Computed values

| compound | case | functional | remark | result |
|---|---|---|---|---|
| reaction Ir(MeCp)(cod)* → Ir(cyclo[CCH2CH2CHCHCH2CH2CH])(MeCp)* + H* on Ir(111) precovered with 5.6 CO per nm² | 1.61 nm² cell, cod: 1,5-cyclooctadiene | harmonic transition-state theory on rev-vdW-DF2 | this method missed its lab check on clean surfaces' barriers; may be too fast, as any rise to the separated fragments isn't counted | log10 of the forward rate coefficient in s⁻¹ at 200 °C 8.4; log10 of the forward rate coefficient in s⁻¹ at 300 °C 9.2; log10 of the forward rate coefficient in s⁻¹ at 400 °C 9.9 |
| the reaction RhO(cod)* → Rh(cod)* + O* on Rh(100) | cod: 1,5-cyclooctadiene | harmonic transition-state theory on rev-vdW-DF2 | this method missed its lab check on barriers; the saddle has no imaginary mode on a rigid slab | log10 of the forward rate coefficient in s⁻¹ at 200 °C 11.3; log10 of the forward rate coefficient in s⁻¹ at 300 °C 11.6; log10 of the forward rate coefficient in s⁻¹ at 400 °C 11.8; log10 kb (s⁻¹ per site, unit coverages) at 300 °C 10.3 |
| reaction MoO2(acac)2* → MoO2(acac)* + acac* on Mo(321) precovered with 5.4 Al per nm² | 1.67 nm² cell, acac: acetylacetonate | harmonic transition-state theory on rev-vdW-DF2 | this method missed its lab check on clean surfaces' barriers; the barrier may be too high, as the path starts above the reactants' lowest state; may be too fast, as any rise to the separated fragments isn't counted | log10 of the forward rate coefficient in s⁻¹ at 200 °C 3.1; log10 of the forward rate coefficient in s⁻¹ at 300 °C 5.1; log10 of the forward rate coefficient in s⁻¹ at 400 °C 6.6; log10 of the reactive sticking coefficient at 300 °C 0.0 |
| reaction Ni(tmeda)Cl* + AlH(CH3)2Cl* → NiH(tmeda)Cl* + Al(CH3)2Cl* on Al-terminated Ni2Al3(10-11) | tmeda: tetramethylethylenediamine | harmonic transition-state theory on optB88-vdW//rev-vdW-DF2 | the same calculation in rev-vdW-DF2 missed its lab check on barriers; the barrier may be far too high, as the path may not begin at the reactant's lowest pose | log10 of the forward rate constant in s⁻¹ at 200 °C, per site at unit coverages 0.2; log10 of the forward rate constant in s⁻¹ at 300 °C, per site at unit coverages 2.0; log10 of the forward rate constant in s⁻¹ at 400 °C, per site at unit coverages 3.3; log10 kb (s⁻¹ per site, unit coverages) at 300 °C 3.7 |
| reaction Ru(cyclo[C(CH2CH2)CHCHCHCH])(EtCp)* → Ru(EtCp)* + cyclo[C(CH2CH2)CHCHCHCH]* on Ru(10-11) | - | harmonic transition-state theory on RPBE//rev-vdW-DF2 | an adsorbate's ring lies on the surface, and has nearly left its metal | log10 of the forward rate coefficient in s⁻¹ at 200 °C 10.7; log10 of the forward rate coefficient in s⁻¹ at 300 °C 11.1; log10 of the forward rate coefficient in s⁻¹ at 400 °C 11.4 |
| the reaction Al(CH3)3F* → Al(CH3)3* + F* on Al/Ru-terminated RuAl(110) | - | harmonic transition-state theory on rev-vdW-DF2 | this method missed its lab check on barriers; a bond is so stretched that an adsorbate may be little more than its pieces; only an estimate, as no saddle converged | log10 of the forward rate coefficient in s⁻¹ at 200 °C 9.7; log10 of the forward rate coefficient in s⁻¹ at 300 °C 10.2; log10 of the forward rate coefficient in s⁻¹ at 400 °C 10.6 |
| SiClCH3* dissociation into CH3* and SiCl* on the Co/Si-terminated CoSi2(110) surface | - | harmonic transition-state theory on r²SCAN+rVV10//rev-vdW-DF2 | the same calculation in rev-vdW-DF2 missed its lab check on barriers | log10 of the forward rate coefficient in s⁻¹ at 200 °C 2.0; log10 of the forward rate coefficient in s⁻¹ at 300 °C 3.8; log10 of the forward rate coefficient in s⁻¹ at 400 °C 5.0; log10 kb (s⁻¹ per site, unit coverages) at 300 °C 1.1 |
| decomposition of adsorbed SiHCl3 to adsorbed SiCl3 and adsorbed H on silicon-terminated tetragonal MoSi2(112) with 16.9 extra silicon atoms preadsorbed per square nanometer | cell cross-section 1.24 nm^2 | harmonic transition-state theory on RPBE//rev-vdW-DF2 | the surface itself rearranges; the layer rearranges into a lower form than its reference; the layer has a lower arrangement that the search missed; counts from the reactant's rearranged layer; may be too fast, as any rise to the separated fragments isn't counted; the reactant is unbound in this method, so this means little | log10 of the forward rate coefficient in s⁻¹ at 200 °C 7.2; log10 of the forward rate coefficient in s⁻¹ at 300 °C 8.1; log10 of the forward rate coefficient in s⁻¹ at 400 °C 8.8 |
| the reaction Al(CH3CH(CH2)CH3)2Br* → Al(CH3CH(CH2)CH3)2* + Br* on Al-terminated D023-ZrAl3(110) | - | harmonic transition-state theory on optB88-vdW//rev-vdW-DF2 | the same calculation in rev-vdW-DF2 missed its lab check on barriers; a lower path, on which other bonds change too, may exist | log10 of the forward rate coefficient in s⁻¹ at 200 °C 10.7; log10 of the forward rate coefficient in s⁻¹ at 300 °C 11.0; log10 of the forward rate coefficient in s⁻¹ at 400 °C 11.2; log10 kb (s⁻¹ per site, unit coverages) at 300 °C 9.3; log10 of the reactive sticking coefficient at 300 °C 0.0 |
| reaction H2O* + I* → HI* + OH* on Al-terminated NiAl(100) | - | harmonic transition-state theory on r²SCAN+rVV10//rev-vdW-DF2 | the same calculation in rev-vdW-DF2 missed its lab check on barriers; a lower minimum lies just before the saddle; no saddle was found on the path | log10 of the forward rate constant in s⁻¹ at 200 °C, per site at unit coverages 3.1; log10 of the forward rate constant in s⁻¹ at 300 °C, per site at unit coverages 5.0; log10 of the forward rate constant in s⁻¹ at 400 °C, per site at unit coverages 6.3 |
| the reaction Cu(iPr-amd)* → Cu* + iPr-amd* on Al-terminated θ-CuAl2(001) precovered with 16.4 H per nm² | 1.83 nm² cell, iPr-amd: N,N'-diisopropylacetamidinate | harmonic transition-state theory on r²SCAN+rVV10//rev-vdW-DF2 | the same calculation in rev-vdW-DF2 missed its lab check on clean surfaces' barriers; the surface itself rearranges; the layer rearranges into a higher form than its reference, and a lower one may exist; may include a further rebuilding of the surface; the barrier may be far too high, as the top wasn't joined to the reactant; no saddle, as the path falls straight to the products; may be too fast, as any rise to the separated fragments isn't counted | log10 of the forward rate coefficient in s⁻¹ at 200 °C 1.7; log10 of the forward rate coefficient in s⁻¹ at 300 °C 3.5; log10 of the forward rate coefficient in s⁻¹ at 400 °C 4.7 |
| splitting of HCOOH* into co-products HCO* and OH* on the (111) face of platinum | - | harmonic transition-state theory on rev-vdW-DF2 | this method missed its lab check on barriers | log10 of the forward rate coefficient in s⁻¹ at 200 °C 3.3; log10 of the forward rate coefficient in s⁻¹ at 300 °C 4.8; log10 of the forward rate coefficient in s⁻¹ at 400 °C 5.8; log10 kb (s⁻¹ per site, unit coverages) at 300 °C 10.0; log10 of the reactive sticking coefficient at 300 °C -6.5 |